With Stillinger-Weber (force field), we obtain for rhombohedral Zn₄HgSTe₄ in R3m a G_Hill of 21.56 GPa, a Hill Young's modulus EH of 57.78 GPa, an elastic stiffness constant C11 of 90.66 GPa, an elastic stiffness constant C12 of 47.55 GPa, an elastic stiffness constant C13 of 42.90 GPa and an elastic stiffness constant C33 of 94.93 GPa.

With r²SCAN, we obtain for the V_P⁰ defect (3-fold site) in trigonal PdMnP in P31m (27-atom supercell, referenced to the pure elements) a ΔEf of 1.08 eV.

With GGA-PBEsol, we obtain for Ta8Au in I4/mmm (remark: without LO-TO splitting) a top zone-centre optical mode of 181 cm-1.

Calculations on Ga3Al3P2As4 in Pm with GFN1-xTB (tight binding) yield a G_Hill of 31.62 GPa, a Hill Young's modulus EH of 81.56 GPa, a VRH Poisson's ratio of 0.289 and a Vickers hardness HV from an empirical formula of 4.775 GPa.

Calculations on a sheet of MnCoSe2 in P-4m2 (2 layers) with rVV10 (remark: doubtful) yield a theoretical VBM–CBM gap of 0.00 eV.

With DFT-LDA, we obtain for monoclinic Ge₃Sn₃Si₂ in Cm a theoretical VBM–CBM gap of 0.00 eV.

With GGA-PBEsol, we obtain for tetragonal Ti₅Se₄ in I4/m a density of electronic states g(E) within roughly 0.4 eV on either side of the Fermi level of 0.739 states/eV per atom.

Calculations on Tl3In5Te4 in P3m1 with GGA-PBEsol yield an E_form of -0.19 eV/atom.

With GGA-PBEsol, we obtain for the (10-10) surface of MgLaRu in P-62m (12.5 Å film) a work function of 2.92 eV.

With GGA-PBEsol, we obtain for the (001) surface of Co3PtNi2 in I41/amd (15.8 Å film) a density of electronic states g(E) within roughly 0.2 eV on either side of the Fermi level of 1.223 states/eV per atom, a spin polarisation near the Fermi level of -75.24 % and a largest atomic spin magnetic moment of 1.956 μB.

With GGA-PBEsol, we obtain for Se substituting for Zn (6-fold site) in Zn2TiO4 in P4322 (1 in 8) a theoretical largest eigenvalue gap in the neighborhood of the Fermi level of 1.200 eV and a theoretical E_LUMO − E_HOMO of 0.455 eV. In the lab, undoped Zn2TiO4 (cubic inverse spinel, Fd-3m) shows an optical gap of 3.44 eV (direct Tauc plot, phase assigned within multiphase powder, diffuse reflectance Tauc plot).

With r²SCAN, we obtain for the trigonal GaRbSbH(112̄0) surface in P3m1 (slab thickness = 10.9 Å) an ionization potential (IP) of 4.15 eV.

Calculations on the Ge_Ga defect in tetragonal GaRhLa in P4/nmm (1 in every 8 substituted) with HSE yield a ΔE_sub of -0.40 eV.

With r²SCAN, we obtain for the (100) surface of TiNbSi4 in C2/m (6.8 Å film) a mean NN distance of 2.554 Å, a film thickness t from the outermost nuclear positions of 5.193 Å and a minimum nearest-neighbour distance of 2.495 Å.

With r²SCAN, we obtain for tetragonal Au₄SiO₄ in P4₂/n (remark: doubtful: two programs disagree under PBEsol) a cell length c of 5.528 Å and a mean NN distance of 1.838 Å.

With r²SCAN, we obtain for the cubic PdPtHfMg(110) surface in F4̄3m (slab thickness = 4.6 Å) a work function of 3.94 eV.

Calculations on the tetragonal AgNi₂Zr₂(101) surface in P4/mbm (slab thickness = 8.9 Å) with DFT-LDA (remark: doubtful: it includes the strain energy of another functional's geometry) yield an E_surf of 2.24 J/m^2.

Calculations on the Sᵢ⁰ defect in monoclinic In₆Se₃S₂ in C2/m (supercell size: 33 atoms) with r²SCAN yield a density of electronic states g(E) within roughly 0.4 eV on either side of the Fermi level of 0.252 states/eV per atom.

Calculations on Ti2Co3Al in Cmmm with r²SCAN+rVV10 (remark: doubtful: it includes the strain energy of another functional's geometry) yield an E_form of -0.51 eV/atom.

Calculations on the Cᵢ⁰ defect in tetragonal RhZnLaGe₂ in I4̄m2 (25-atom supercell, referenced to the pure elements) with r²SCAN yield a ΔEf of 2.82 eV.

Calculations on Ni substituting for Cu in CuCNS in P63mc (1 in 8) with r²SCAN+rVV10 yield a M_tot per cell of 1 μB and a largest atomic spin magnetic moment of 0.690 μB.

Calculations on a neutral Zn vacancy (site 5 of 5) in Ca2PdZn7 in P-4m2 (30-atom cell) with r²SCAN yield a density of electronic states g(E) within roughly 0.4 eV on either side of the Fermi level of 0.381 states/eV per atom.

Calculations on the V_N⁰ defect in orthorhombic Zr₂HfN in Cmc2₁ (32-atom supercell, referenced to the pure elements) with MACE-MPA-0 (machine-learned potential) yield a ΔEf of 3.88 eV.

With r²SCAN+SOC, we obtain for the Zr_Hf defect in tetragonal Ir₂Hf₂Ca in I4/mmm (1 in every 10 substituted) a density of electronic states g(E) within roughly 0.4 eV on either side of the Fermi level of 0.565 states/eV per atom.

Calculations on orthorhombic ZrAuAgK₂Te₄ in C222 with BLYP yield a ΔE_mix vs. C222 K₂Ag₂ZrTe₄ and C222 K₂Au₂ZrTe₄ of 0.566 meV/atom.

Calculations on a (100)-oriented film of ZnHfMg (slab thickness of about 8 Å) with HSE yield a theoretical VBM–CBM gap of 0.00 eV.

Calculations on tetragonal GaCu₂In in P4/mmm with PET-OMAD-S (machine-learned potential) yield an average volume per atom of 15.0 Å^3/atom.

With r²SCAN, we obtain for the In_Ga defect in monoclinic GaAgSTe in Cc (1 in every 8 substituted) a lattice parameter along the a axis of 8.582 Å, a cell parameter along the b axis of 8.613 Å, a cell length c of 6.965 Å, an average of the 4 shortest interatomic distances from the doping site of 2.637 Å and a volumetric strain based on volume per atom of 1.484 %.

Calculations on LiScTiRuO6 in P21 with GGA-PBEsol (remark: doubtful: two programs disagree under PBEsol) yield a largest atomic spin magnetic moment of 1.354 μB.

With SevenNet-l3i5 (machine-learned potential), we obtain for the Zr_Bi defect in tetragonal Bi₂MgO₆ in P4₂/mnm (1 in every 8 substituted) a ΔE_sub of -6.13 eV.

Calculations on the Cuᵢ⁰ defect in monoclinic TaHf₄Se₁₀ in C2/m (supercell size: 30 atoms) with r²SCAN+D3(BJ) yield a largest displacement magnitude among host-lattice atoms of 0.332 Å.

Calculations on Mg2NbRh4In in P4/mmm with optPBE-vdW yield a density of electronic states g(E) within roughly 0.4 eV on either side of the Fermi level of 0.361 states/eV per atom.